First-principles data

At the HSE06 hybrid DFT level, Ir₂CuZn (P4mm, #99) shows a ΔH_f of -0.06 eV atom⁻¹.